[DFT (r2SCAN)] Sc solute atom in the Σ9 (221)/[1-10] symmetric tilt GB of face-centred cubic Cu, one solute atom per 0.77 nm² (remark: not checked against measurements): free-surface segregation energy from a substitutional site in bulk Cu (negative if bound) (solute at its most stable site on either fracture surface) = -0.66 eV